Computed values

Interstitial W in monoclinic ZrO2 in P21/c was studied in r2SCAN, where its nearest-neighbour W–O distance, charge state -1 equals 2.08 Å and its nearest-neighbour W–O distance, charge state -2 equals 2.10 Å.